Computed values

Formula; Symmetry; Method; Remark; Mixing enthalpy with respect to Cm InGa6P4Sb3 and Cm InGa6N4Sb3 [meV/atom]
monoclinic InGa6P3NSb3; Cm; PET-OMat-S (machine-learned potential); doubtful: the cell and its end members may not have kept one structure; 33.79